Simulation summary

(112̄0) ZrAuCu surface in P6̄m2, No. 187, 13.4 Å thick film; HISS; work function: 4.3 eV
YFeF₆ in C2/m, No. 12, two-dimensional crystal, 1 layer thick; DFT-LDA; electron affinity: 6.9 eV
Co₂NiPtB₄ in Cm, No. 8; RPA@r2SCAN; formation energy: -0.1 eV/atom
AmP in Fm-3m, (110) surface, 10.0 Å film; GGA-PBEsol; density of states within about 0.2 eV of the Fermi level: 1.487 states/eV per atom; spin polarisation near the Fermi level: 92.59 %; largest spin moment on one atom: 5.964 μB
HfMoO₄ in Cmmm, No. 65, V_Mo⁰, 24-atom supercell; DFT-LDA; density of states within about 0.4 eV of the Fermi level: 0.258 states/eV per atom; spin polarisation near the Fermi level: 50.31 %; net spin moment of the cell: 2.032 μB; largest spin moment on one atom: 1.400 μB
Zr₂TiSi₂ in P4/mbm, No. 127, vanadium substituting for Ti, substituted fraction x = 1/6; r2SCAN-L; density of states within about 0.4 eV of the Fermi level: 0.820 states/eV per atom
Ta2NbMoSe8 in P-6m2, V substituting for Nb, 1 in 4; r2SCAN+D3(BJ); largest spin moment on one atom: 1.541 μB
Sr₆HfO₈ in Fm3̄m, No. 225; TASK; hole mass (harmonic mean over directions): 1.379 m_e
HgZn₂S₃ in R3, No. 146, Te_S (site 2 of 4), substituted fraction x = 1/24; r2SCAN+SOC; substitution energy: 0.8 eV
Al₆S₂OSe₆ in Imm2, No. 44; MACE-MPA-0 (machine-learned potential); bulk modulus: 32 GPa
La₃CuN₃ in P4/mmm, No. 123, Hᵢ⁰, 28-atom supercell; r²SCAN; largest shift of a host atom: 0.082 Å
Pd2Pt2Ni4SiGe3 in Pm; N12 (remark: doubtful: it includes the strain energy of another functional's geometry); energy of mixing from PdPtNi2Ge2 and PdPtNi2Si2 in the P21/m structure: -2.085 meV/atom
VNi5, (110) film, about 9 Å thick ({311} on the underlying cubic axes), with Pd for the outermost Ni; vdW-DF2; density of states within about 0.2 eV of the Fermi level: 0.843 states/eV per atom
(112̄0) Y₂SnN surface in R3̄m, No. 166, 3.5 Å thick film; GGA-PBEsol; density of states within about 0.2 eV of the Fermi level: 0.434 states/eV per atom
Sc₂Se₃ (scandium(III) selenide), Cd_Sc in a sheet, substituted fraction x = 1/14; TASK (remark: doubtful); work function: 7.0 eV
Ti₆CN₂ in P4₂/mnm, No. 136; HSE12s; density of states within about 0.4 eV of the Fermi level: 0.376 states/eV per atom
TaMo₃S₇Se in P3m1, No. 156, Br_S (site 3 of 7), substituted fraction x = 1/28; DFT-LDA (remark: doubtful: it includes the strain energy of another functional's geometry); substitution energy: -0.3 eV
CdI₂ (cadmium iodide), V_Cd⁰ in a sheet, 36-atom supercell; GGA-PBEsol; work function: 6.3 eV
Hf₂ZrAl in P4/mmm, No. 123, Si_Al, substituted fraction x = 1/8; GGA-PBEsol; density of states within about 0.4 eV of the Fermi level: 0.810 states/eV per atom
CsFe₂S₃ in C2/m, No. 12; HSEsol; calculated widest gap near the Fermi level: 2.336 eV; calculated gap between filled and empty levels: 2.336 eV; largest spin moment on one atom: 3.162 μB
Hf3TiIn in Cmcm, (110) surface, 8.1 Å film; GGA-PBEsol; work function: 4.0 eV
NbWTe4, sheet; DFT-LDA (remark: doubtful: it includes the strain energy of another functional's geometry); energy of mixing from WTe2 and NbTe2 as such sheets: 6.802 meV/atom
Hf2Zn2Ga in Cmmm, (100) surface, 10.5 Å film; HSE; calculated band gap: 0.0 eV
(010) Nb₅Mo surface in Cmmm, No. 65, 20.5 Å thick film; DFT-LDA; density of states within about 0.2 eV of the Fermi level: 1.138 states/eV per atom